{"compound": "amorphous In-Zn oxide (In:Zn = 5:1)", "system": "O atom (bonded to 3 In at 2.05 to 2.22 Å), defect-free, quenched sample 3", "method": "r2SCAN meta-GGA", "remark": "such values missed their lab check; a learned potential made the glass", "quadrupole coupling C_Q of ¹⁷O [MHz]": -3.33, "field-gradient asymmetry η": 0.81}
{"compound": "bare Pt(111)", "system": "ordered monolayer of the carboxylic acid C13H23F3O2 (R-COOH → RCOO* + ½ H2, R = 12,12,12-trifluorododecyl), 3.75 molecules per nm², 1 per cell", "method": "rev-vdW-DF2", "remark": "not checked against measurements", "reaction energy per molecule (from the uncoated surface and the gas, negative if favourable) [eV]": -1.24, "reaction energy per area (from the uncoated surface and the gas, negative if favourable) [eV/nm²]": -4.7, "work function of the uncoated surface [eV]": 5.99}
{"compound": "α-cristobalite SiO2(101) surface with 4.9 single silanol groups per nm²", "system": "band of the Si-O stretch of OH bonded to Si (3 modes per cell) at the reacting site after the step Si-O-H* + HfCl4 → Si-O-HfCl3* + HCl (earlier: SiCl4 binds at O-H and loses Cl as HCl, then H2O replaces the grafted group's Cl with OH, releasing HCl (three times)), slab model with a cell area of 1.6 nm²", "method": "rev-vdW-DF2", "remark": "the product may have lower forms", "mean length of the stretching bonds [Å]": 1.641}
{"compound": "free-standing Hf0.5Zr0.5O2 slab (parent phase: monoclinic P21/c, orientation: (001), cation layers: 6)", "system": "alternate Hf and Zr planes, 2×1 cell, no passivation, 2 Sc for Hf and 1 V_O per 53 Å² of cell area, dopants just beneath the outermost cation layer of the face with the lower vacuum level before doping", "method": "one-shot HSE06 on r2SCAN+rVV10 orbitals and geometries", "remark": "not checked against measurements; the k-mesh can miss a band edge", "ionisation energy (face with the higher vacuum level before doping) [eV]": 8.88, "ionisation energy (face with the lower vacuum level before doping) [eV]": 8.83, "electron affinity (face with the higher vacuum level before doping) [eV]": 3.84, "electron affinity (face with the lower vacuum level before doping) [eV]": 3.80, "calculated band gap (counting any surface states) [eV]": 5.0}
{"compound": "rearranged form of bare monoclinic HfO2(001), then modified (added HCl: 11.4 per nm²)", "system": "recoil ejection of H2O from the surface, H2O launched as a whole along the outward normal, its O having 1 bond to surface Hf and lying 2.31 Å below the outermost atom, 1.06 nm² surface cell, T = 0 K", "method": "r2SCAN meta-GGA", "length of its O-Hf bond to the surface (before the kick) [Å]": 2.18, "mean O-H bond length within the group (before the kick) [Å]": 0.98, "total Bader charge of the group (before the kick) [e]": 0.05, "Bader charge of the kicked O (before the kick) [e]": -1.36, "mean Bader charge of the Hf bonded to it (before the kick) [e]": 2.47}
{"compound": "bare rutile SnO2(110) after adsorption of 3.1 H per nm²", "system": "in-plane supercell area: 1.29 nm2", "method": "HSE06//r2SCAN+rVV10", "remark": "a rebuilt layer, which a real surface needn't reach; electrons probably enter the slab's conduction band, so it's sensitive to the cell and method; sensitive to the slab's thickness", "shift of the vacuum level from the unmodified surface (against the potential deep in the slab) [eV]": -1.74}
{"compound": "monoclinic O2Zr", "space_group": "No. 14", "system": "carbon interstitial (C(i)), total magnetic moment 1 μB for q = -3 and 0 μB for q = -4, metastable configuration at q = -3", "method": "DD-r2SCAN", "remark": "one charge is never the lowest (negative U); the same atoms are lower as another defect; the host also self-traps holes; such values missed their lab check", "vertical emission energy if radiative (hole capture at charge -4) [eV]": 2.60, "vertical photoionization energy (hole release from charge -3) [eV]": 5.27}
{"compound": "uncovered, distorted (100) face of TaN in its cubic phase", "system": "Cl atom (bonded to Ta of the surface; one of 2 alike) of reacted GeCl4 (split into Cl2Ge (on Ta) and 2 × Cl (on Ta)), adsorption density 0.65 nm⁻²", "method": "r2SCAN ΔSCF on r2SCAN+rVV10 geometries", "remark": "not checked against measurements; the thin slab distorts; the surface is metastable, as it has a lower form; the slab is probably too thin, so it may be 0.4 eV off; other products may be lower", "core-level Cl 2p3/2 binding-energy shift (relative to Cl bonded to Ge in gaseous GeCl4, after adding the adsorbate-free surface's work function) [eV]": -4.88, "initial-state part of the Cl 2p3/2 shift (relative to Cl bonded to Ge in gaseous GeCl4, after adding the adsorbate-free surface's work function) [eV]": -2.55, "final-state (screening) part of the Cl 2p3/2 shift (relative to Cl bonded to Ge in gaseous GeCl4, after adding the adsorbate-free surface's work function) [eV]": -2.33}